r2SCAN gives Hg2Eu in #191 (remark: metallic, and in good metals electrons carry most of the heat) a bulk over shear modulus of 2.50, a longitudinal sound speed of 2.37 km/s, a transverse sound speed of 1.21 km/s, a mean sound speed of 1.36 km/s, a Debye temperature of 135 K and a minimum lattice thermal conductivity of 0.30 W/(m K).
r2SCAN + SOC gives NaCu3MnSe4 in P-43m a spin magnetisation of 0.18 T.
r2SCAN+rVV10 predicts that InLaNa2Cl6 in #146 has a nearest neighbours (Na–Cl) of 2.72 Å, a nearest neighbours (La–Cl) of 2.80 Å and a nearest neighbours (In–Cl) of 3.08 Å.
r2SCAN predicts that Hf3Ni in Cmcm has a formation energy of -0.23 eV per atom.
r2SCAN gives Sc8C3NS4 in #166 a mean Bader basin volume (Sc) of 9.7 Å³, a mean Bader basin volume (C) of 17.9 Å³, a mean Bader basin volume (N) of 16.2 Å³ and a mean Bader basin volume (S) of 23.0 Å³.
r2SCAN gives AuAgMgY in #216 a states at Fermi level with spin-orbit coupling of 0.55 per eV per atom.
r2SCAN+rVV10 gives C4H8AgNO4S2 in #14 an electrons per atom (filled shells, Ag 4d) of 9.9, a band centre from the valence band top (filled shells, Ag 4d) of -2.63 eV, an electrons per atom (filled shells, C 2p) of 2.8, a band centre from the valence band top (filled shells, C 2p) of -6.22 eV, an electrons per atom (filled shells, O 2p) of 4.5 and a band centre from the valence band top (filled shells, O 2p) of -4.39 eV.
r2SCAN predicts that PdNiSb in #129 has an interband ε2 (0.5 eV) of 31, an interband ε2 (0.75 eV) of 53, an interband ε2 (1 eV) of 33, an interband ε2 (1.25 eV) of 20, an interband ε2 (1.5 eV) of 16 and an interband ε2 (2 eV) of 11.
r2SCAN predicts that PtNiSb in #11 has a mean Bader charge (Ni) of 0.01 e, a mean Bader charge (Pt) of -0.62 e and a mean Bader charge (Sb) of 0.62 e.
r2SCAN+rVV10 gives the 119Sn Mössbauer spectrum of AuScSnTe3 in P21/m an isomer shift against CaSnO3 or SnO2 (Sn) of 3.65 mm/s, a quadrupole splitting (Sn) of -0.39 mm/s, a field gradient Vzz (Sn) of 4.56 ×10²¹ V/m² and a field gradient's asymmetry (Sn) of 0.42.
r2SCAN+U predicts that CuBa2O2F2 in #139 has a field gradient Vzz (F) of 1.62 ×10²¹ V/m² and a field gradient's asymmetry (F) of 0.00.
r2SCAN+rVV10 predicts that Ba11Cd6Sb12 in C2/m has an electron density of states mass of 0.44 m_e, an effective density of conduction states at 300 K of 7.3e+18 per cm³, a distance to the next conduction band of 0.05 eV, a hole mass of 0.33 m_e, a hole density of states mass of 0.45 m_e and an effective density of valence states at 300 K of 7.6e+18 per cm³.